Computed values

nickel monoaluminide (NiAl) (C2/m) by r2SCAN meta-GGA → longitudinal sound velocity v_l (polycrystalline) 6.833 km s⁻¹, polycrystalline shear wave velocity 3.717 km s⁻¹, elastic Debye temperature θ_D 540.4 K
Cd3BeSe2Te2 (C2) by DFT (PBEsol) → longitudinal sound velocity v_l (polycrystalline) 3.663 km s⁻¹, polycrystalline shear wave velocity 1.844 km s⁻¹, elastic Debye temperature θ_D 203.8 K